Simulation summary

A surface O atom (bonded to Si, and to Si of the adsorbate; 0.4 Å below the adsorbate-free surface's top heavy atom) beside the adsorbed product of the step O-SiMe3* + H → O-SiMe2(CH2)* + H2 (earlier: SiMe3(NMe2) binds at O-H and loses NMe2 as HNMe2) on SiO2(101) (α-cristobalite, single SiOH: 4.9 nm⁻²) (surface coverage 0.61 nm⁻²) was studied in PBEsol ΔSCF on r2SCAN+rVV10 geometries (remark: its lab check passed, but had no case like this; the product may have lower forms), where its E_B(O 1s) (adsorbate-free surface E_vac = 0, calibrated to one experimental line) equals 537.48 eV and its binding energy offset of the oxygen 1s photoemission peak from the substrate's own peak equals -0.46 eV.